Simulation summary

Li2CrSi4O10 (P-1) | r2SCAN+U+rVV10 | density ρ 2.89 g cm⁻³ | energy relative to competing phases 59 meV/atom
Mn5Pt2S12 (I41/amd) | DFT-r2SCAN (remark: the magnetic order is undecided) | magnetic moment 0.23 μB per atom
Mn2Co2Al3 (I4/mmm), (107) face | DFT-r2SCAN | work function 4.69 eV
Re2C (P63mc) | DFT-r2SCAN | cell volume per atom 11.6 Å³/atom
Sr3LaNb3O12 (R3) | r2SCANh | formation energy per atom -3.29 eV/atom
Rh3RuO8 (Immm) | DFT-r2SCAN | shear elastic modulus 106 GPa | modulus of elasticity in tension 280 GPa
CaScVO4 (Pnma) | DFT-r2SCAN | density ρ 4.25 g cm⁻³ | energy relative to competing phases 19 meV/atom | cohesive energy of the solid 6.43 eV/atom
LiMn3 (Fm-3m) | DFT-r2SCAN | density ρ 4.87 g cm⁻³ | energy relative to competing phases 76 meV/atom | cohesive energy of the solid 2.74 eV/atom | density of states at the Fermi level 0.34 per eV per atom
SiSe (C2/m) | r2SCAN+rVV10 | density ρ 3.39 g cm⁻³ | energy relative to competing phases 99 meV/atom | cohesive energy of the solid 4.04 eV/atom | density of states at the Fermi level 0.03 per eV per atom
Ba2SmMgN3 (C2/m) | DFT-r2SCAN (remark: 4f moments left out) | magnetic moment 0.00 μB per atom
LaMoO3 (Pnma) | DFT-HSE06 | theoretical electronic band gap 2.59 eV
Cs2Sn2Se3 (P213), (110) face | r2SCAN+rVV10 | surface formation energy 0.22 J m-2
β-V2O(PO4) (I41/amd) | r2SCAN+U | B0 174 GPa
Cu2MoO3 (P-1) | DFT-r2SCAN | magnetic moment 0.00 μB per atom
VNiSi2 (Cmmm) | DFT-r2SCAN | formation energy per atom -0.47 eV/atom
MgMn2Rh2P4 (P21/m) | DFT-r2SCAN | density ρ 5.80 g cm⁻³ | energy relative to competing phases 137 meV/atom | cohesive energy of the solid 4.22 eV/atom | density of states at the Fermi level 0.37 per eV per atom
MnRh3Sb4 (Pbam) | r2SCAN+rVV10 | maximum on-site magnetic moment 4.03 Bohr magnetons | Js 0.00 T | unsigned degree of spin polarisation at EF 0.00 % | E(lowest non-FM order) − E(FM) -6 meV per magnetic atom
CuNb2O6 (Pbcn) | r2SCAN+U | shear elastic modulus 68 GPa | modulus of elasticity in tension 175 GPa
Ti5C2S (P63/mmc) | DFT-r2SCAN | formation energy per atom -0.95 eV/atom
ZrVO3 (Pnma) | r2SCAN+U | density ρ 5.81 g cm⁻³ | energy relative to competing phases 85 meV/atom
Li10Rh2H7 (P-3m1) | DFT-PBEsol | cell volume per atom 9.2 Å³/atom
Zr4Sb2O11 (C2/c) | DFT-r2SCAN | shear elastic modulus 67 GPa | modulus of elasticity in tension 170 GPa
TaFe3Co8Ga4 (P4/mmm) | DFT-r2SCAN | cell volume per atom 11.9 Å³/atom
Y2Mn2O3S2 (I-4m2) | DFT-HSE06 | theoretical minimum direct band gap 3.72 eV